DFT results

## wurtzite Al0.67Sc0.33N with 2.08% of the anions replaced by P, cell relaxed to zero stress, single Al32Sc16PN47 SQS, lowest-energy polarization inversion path found with no imposed uniformity, 48 f.u.
r2SCAN+rVV10 results
remark: not checked against measurements
switching barrier: 57.8 meV per formula unit

## polar orthorhombic (Pca21) Hf0.5Zr0.5O2 with N on 3.12% of the anion sites and compensating vacancies on 1.56% of the O sites, (111) layer under equibiaxial strain of 0%, one Hf16Zr16O61N2 special quasi-random cell, domain-wall-free polarization reversal through the tetragonal phase
HSE06 on r2SCAN+rVV10 geometries results
remark: not checked against measurements
switching barrier: 49.8 meV per formula unit

## polar Pca2₁ phase of ZrO2 with 12.5 cat.% Ce, (111) film, +2% biaxial strain, Zr28Ce4O64 SQS cell, homogeneous polarization switching with polar and spacer layers interchanged
HSE06 on r2SCAN+rVV10 geometries results
remark: not checked against measurements
switching barrier: 15.6 meV per formula unit

## S-substituted polar orthorhombic HfO2 (Pca2_1) with S on 3.12% of the anion sites, stress: 0, cell: Hf32O62S2, polarization reversal path: lowest found without constraints, formula units switched: 32
HSE06 on r2SCAN+rVV10 geometries results
remark: not checked against measurements; the saddle is unconfirmed
switching barrier: 42.7 meV per formula unit